Calculated properties

| Crystal | Symmetry | System | Method | Remark | Result | experiment |
|---|---|---|---|---|---|---|
| GaAlB₂Sb₄ | Amm2, No. 38 | - | MACE-MPA-0+D3(BJ) (machine-learned potential) | - | cell volume per atom 23 Å³/atom | - |
| Nb₃As | Pm3̄n, No. 223 | - | DFT (r2SCAN) | without LO-TO splitting | top zone-centre optical mode 265 cm^-1 | - |
| YScCdAg | F-43m | - | PET-OMat-S (machine-learned potential) | - | lowest optical phonon frequency at Γ (imaginary shown as negative) 68.12 cm^-1 | - |
| B₅N₄As | I4̄, No. 82 | in the B₅N₄P lattice | DFT-LDA | - | theoretical bandgap energy 3.0 eV | - |
| Al₂STe₂ | I4₁md, No. 109 | - | DFT-LDA | - | enthalpy of formation -0.6 eV per atom | - |
| Pb₃CdTe₄ | C2/m, No. 12 | - | DFT (r2SCAN) | - | hole effective mass (harmonic mean over directions) 0.165 m_e | - |
| α-ThSi2-type LaGe2 | I41/amd | - | DFT (PBEsol) | - | out-of-plane (c-axis) ρλ product 14.37 10⁻¹⁶ Ω m² | - |
| yttrium orthoscandate | P2₁/m, No. 11 | - | DFT (r2SCAN) | - | theoretical bandgap energy 4.7 eV | YScO3 (amorphous): band gap 6.0 eV (film) |
| Heusler MnFe₂Si | - | uniaxially strained by +0.75% along [001] | DFT (PBEsol) | - | electronic DOS in a window of about ±0.2 eV centered on the Fermi energy 0.985 states/eV per atom; Fermi velocity averaged over the Fermi surface 1.339 10⁵ m/s; DOS spin polarization near EF 98.05 %; highest spin moment of any atom 2.409 Bohr magnetons; strain energy Es -0.016 meV/atom; σ (uniaxial, tension positive) 0.231 GPa | - |
| K₃H₂F | Immm, No. 71 | - | DFT-LDA | - | cell volume per atom 19 Å³/atom | - |
| TaAgAl | Imma, No. 74 | - | rev-vdW-DF2 | doubtful: it includes the strain energy of another functional's geometry | enthalpy of formation 0.0 eV per atom | - |
| BeAg₂I₂Br₂ | Fmm2, No. 42 | - | DFT-LDA | - | effective mass of electrons 0.25 m_e | - |